## hydroxylated rutile SnO2(110), with 4.7 terminal OH and 4.7 bridging OH per nm², after adsorbing 6.2 HCl per nm², cell area 1.29 nm²
r2SCAN+rVV10 results
remark: sensitive to the slab's thickness
mean Bader charge (added Cl held by hydrogen bonds alone): -0.69 e

## hydroxylated monoclinic ZrO2(-111), with 4.5 bridging OH per nm², after replacing 0.8 OH per nm² by Br, 1.33 nm² cell
r2SCAN+rVV10 results
mean Bader charge of added Br bonded to 1 Zr: -0.72 e
mean Br-Zr bond length for added Br bonded to 1 Zr: 2.780 Å

## aminated monoclinic HfO2(001), with 3.8 bridging NH2 and 3.8 bridging OH per nm², after adsorbing 7.6 HCl per nm², 1.05 nm² cell
r2SCAN+rVV10 results
remark: a rebuilt layer, which a real surface needn't reach; the starting surface has a lower form
mean Bader charge of added Cl bonded to 1 Hf: -0.74 e
mean Cl-Hf bond length for added Cl bonded to 1 Hf: 2.786 Å

## Si0.5Ge0.5(100)-(2×1), with one H on each dimer atom, after adsorbing 0.8 HF per nm², 1.23 nm² cell
r2SCAN+rVV10 results
remark: a rebuilt layer, which a real surface needn't reach; one random arrangement of the alloy
mean Bader charge of added H bonded to 1 Ge: -0.32 e
mean H-Ge bond length for added H bonded to 1 Ge: 1.537 Å

## initially bare rutile TiO2(110), after adsorbing 7.8 HF per nm², 1.15 nm² cell
r2SCAN+rVV10 results
remark: a rebuilt layer, which a real surface needn't reach; sensitive to the slab's thickness
mean Bader charge of added H bonded to 1 O: 0.68 e
mean H-O bond length for added H bonded to 1 O: 1.021 Å

## initially bare AlN(10-10), after adsorbing 3.2 HF per nm², 0.93 nm² cell
r2SCAN+rVV10 results
mean Bader charge of added H bonded to 1 N: 0.40 e
mean H-N bond length for added H bonded to 1 N: 1.024 Å

## 4H-SiC(0001), with one H on each top Si atom, after adsorbing 6.1 O per nm², 0.98 nm² cell
r2SCAN+rVV10 results
remark: a rebuilt layer, which a real surface needn't reach; on the hexagonally stacked one of this polytype's two terraces; this coverage is unstable against its neighbours, or a lower structure was missed
mean net Bader charge on added O coordinated to 2 Si and lying more than 0.6 Å below at least one of them: -1.70 e
mean O–Si bond distance for added O coordinated to 2 Si and lying more than 0.6 Å below at least one of them: 1.614 Å

## H-terminated Si(111) (one H per top Si atom) with 0.9 HCl per nm² adsorbed, cell area 1.15 nm²
r2SCAN+rVV10 results
remark: a rebuilt layer, which a real surface needn't reach
mean Bader charge of added H bonded to 1 Si: -0.68 e
mean H-Si bond length for added H bonded to 1 Si: 1.498 Å

## initially bare Ru(0001), after adsorbing 23.8 F per nm², 0.76 nm² cell
r2SCAN+rVV10 results
remark: a rebuilt layer, which a real surface needn't reach
mean Bader charge of added F bonded to 2 Ru: -0.60 e
mean F-Ru bond length for added F bonded to 2 Ru: 2.058 Å

## O-covered TiN(100) at a coverage of 16.8 O atoms/nm², starting from the clean surface, cell area 0.71 nm²
r2SCAN+rVV10 results
remark: a rebuilt layer, which a real surface needn't reach; the slab may be too thin
mean Bader charge of added O bonded to 2 Ti: -1.13 e
mean O-Ti bond length for added O bonded to 2 Ti: 1.844 Å

## initially bare amorphous InGaZnO4, after adsorbing 0.9 HF per nm², 1.16 nm² cell
r2SCAN+rVV10 results
remark: one patch of a glass that a learned potential made
mean Bader charge (added F bonded to 1 In and 1 Zn, with at least one of those over 0.6 Å above it): -0.79 e
mean F-In bond length (added F bonded to 1 In and 1 Zn, with at least one of those over 0.6 Å above it): 2.149 Å
mean F-Zn bond length (added F bonded to 1 In and 1 Zn, with at least one of those over 0.6 Å above it): 1.968 Å

## initially bare GaN(10-10), after adsorbing 4.1 HCl per nm², 0.99 nm² cell
r2SCAN+rVV10 results
mean Bader charge of added Cl bonded to 1 Ga: -0.63 e
mean Cl-Ga bond length for added Cl bonded to 1 Ga: 2.172 Å

## α-quartz SiO2(0001) with 9.7 geminal silanols per nm², after replacing 3.5 OH per nm² by F, cell area 1.44 nm²
r2SCAN+rVV10 results
mean Bader charge of added F bonded to 1 Si: -0.86 e
mean F-Si bond length for added F bonded to 1 Si: 1.577 Å

## H-covered W(110) at a coverage of 21.2 H atoms/nm², starting from the clean surface, cell area 0.85 nm²
r2SCAN+rVV10 results
mean Bader charge of added H bonded to 2 W: -0.38 e
mean H-W bond length for added H bonded to 2 W: 1.888 Å

## pristine MgO(100) after adsorption of 11.4 HCl/nm², cell area 1.41 nm²
r2SCAN+rVV10 results
remark: a rebuilt layer, which a real surface needn't reach
mean net Bader charge on added Cl coordinated to 2 Mg and lying more than 0.6 Å below at least one of them: -0.85 e
mean Cl–Mg bond distance for added Cl coordinated to 2 Mg and lying more than 0.6 Å below at least one of them: 2.455 Å

## HF adsorbed on clean Ge(100)-p(2×2) with tilted dimers, 1.6 molecules nm⁻², cell area 1.28 nm²
r2SCAN+rVV10 results
mean Bader charge of added F bonded to 1 Ge: -0.72 e
mean F-Ge bond length for added F bonded to 1 Ge: 1.756 Å